Simulation summary

We ran PBEsol on the Ba-Ca-Zn-Cd compound BaCaZnCd (F-43m) and found that its elastic Debye temperature is 182.7 K.